{"compound": "GaBi", "space_group": "Fmmm", "method": "r²SCAN+rVV10", "wavelength (dip in reflectance) [nm]": 460, "reflectance (dip in reflectance) [%]": 78}
{"compound": "CaO14P4Sn3", "space_group": "P21/c, no. 14", "method": "r2SCAN", "computed band gap [eV]": 2.5}
{"compound": "AuLa6Zn", "space_group": "I4/mmm, no. 139", "method": "r2SCAN", "electrons per atom (filled shells, La 5d)": 2.3, "band centre from the Fermi level (filled shells, La 5d) [eV]": -1.09, "electrons per atom (filled shells, La 4f)": 0.1, "band centre from the Fermi level (filled shells, La 4f) [eV]": -0.81, "electrons per atom (filled shells, Au 5d)": 9.5, "band centre from the Fermi level (filled shells, Au 5d) [eV]": -4.77}
{"compound": "K6Na2MnW6O24·12H2O", "space_group": "R-3m, no. 166", "method": "r²SCAN+U", "electrons per atom (filled shells, O 2p)": 4.9, "band centre from the valence band top (filled shells, O 2p) [eV]": -2.61, "electrons per atom (filled shells, H 1s)": 0.4, "band centre from the valence band top (filled shells, H 1s) [eV]": -6.76}